When a Ga atom (bonded to 4 O; 3.39 Å from the defect) at an O vacancy holding two H (charge 0; as two H on metals; the missing O was bonded to 1 In and 3 Zn; nearest metals Zn at 1.8 Å, In at 1.9 Å, Zn at 2.0 Å, Zn at 3.2 Å and Zn at 3.2 Å) in low-density amorphous InGaZnO₄ (4.75 g/cm³) is calculated with HSE06 on r2SCAN geometries (remark: such values missed their lab check; a learned potential made the glass; includes a lasting rearrangement of the glass), the quadrupole coupling C_Q of ⁷¹Ga is 15.5 MHz. We ran ωB97M-V//ωB97X-D3(BJ) on the gas-phase ligand exchange W(CH3)3Cl3 + Al(CH3)3 → W(CH3)4Cl2 + Al(CH3)2Cl (remark: not checked against measurements) and found that its reaction enthalpy at 298 K is -62.6 kJ/mol, its Gibbs energy of reaction at 100 °C and 1 bar is -60.9 kJ/mol, its Gibbs energy of reaction at 200 °C and 1 bar is -60.7 kJ/mol, its Gibbs energy of reaction at 300 °C and 1 bar is -60.5 kJ/mol and its Gibbs energy of reaction at 400 °C and 1 bar is -60.3 kJ/mol. When Re interstitial in a-Ti₄₂Si₈N₅₀ (relaxed from the largest voids, mean over sites) is calculated with r2SCAN (remark: not checked against measurements; a learned potential made the glass; the glass settled further at some sites), the solution energy (against bulk Re) is 0.99 eV. We ran LDA on a (110) superlattice of perovskite SrTiO3 and CaTiO3 (2 and 2 cation planes in turn, stress-free, space group P-1, pseudocubic axes a ≤ b, single domain at 0 K and fixed strain) (remark: the same calculation in r2SCAN+rVV10 missed its lab check; functionals disagree over twofold along one direction; omits the quantum motion that keeps real SrTiO3 non-polar) and found that its mean static permittivity is 261, its static permittivity normal to the layers is 259, its static permittivity along a is 237, its static permittivity along b is 254 and its static permittivity along c is 290.